Hf3Zr2Nb2N7 [R3m, No. 160] by SevenNet-l3i5 (machine-learned potential) => energy of formation -1.5 eV/atom
CoPd2 [Immm, No. 71] by rMS-RPBEl => density of states within about 0.2 eV of the Fermi level 0.603 states/eV per atom, mean Fermi velocity 4.905 10⁵ m/s, spin polarisation near the Fermi level -50.50 %, largest spin moment on one atom 2.201 μB
ordered In0.6Ga0.4Te0.6Se0.4 [I4/mmm, No. 139] by DFT-r2SCAN => lowest optical phonon at the zone centre (negative if imaginary) 25.73 cm⁻¹
SrAu2AgZn2 [P-3m1, No. 164], (11-20) surface, 4.5 Å film by DFT-r2SCAN (remark: doubtful) => density of states within about 0.2 eV of the Fermi level 0.327 states/eV per atom
AgCrTiS4 [P2], neutral Cr-on-Ti antisite (site 1 of 2), 28-atom cell, from the pure elements by DFT-r2SCAN => defect formation energy 2.1 eV
CoZnSb [F-43m, No. 216], Sn_Sb, 1 in 8 by DFT-r2SCAN => density of states within about 0.4 eV of the Fermi level 0.712 states/eV per atom
MgAl11N8As4 [P3m1], far pair by PET-OMat-S (machine-learned potential) => interaction energy of the pair (negative for attraction) -0.190 eV
Ta2Se3 [P21/m, No. 11], (010) surface, 10.1 Å film by HSE12 (remark: doubtful: it includes the strain energy of another functional's geometry) => surface energy 0.6 J/m2
ScWN3 [P21/m, No. 11], (001) surface, 15.0 Å film by HLE16 => calculated smallest direct gap 1.540 eV
Sc6GeTe5 [C2/m, No. 12], (010) surface, 18.3 Å film by DFT-PBEsol => density of states within about 0.2 eV of the Fermi level 0.670 states/eV per atom
Au3Sb2 [R-3m, No. 166], As_Sb, 1 in 14 by r2SCAN+SOC (remark: doubtful: it includes the strain energy of another functional's geometry) => substitution energy 0.4 eV
Ag2In2STe3 [C2] by DFT-HSE06 => energy of formation -0.4 eV/atom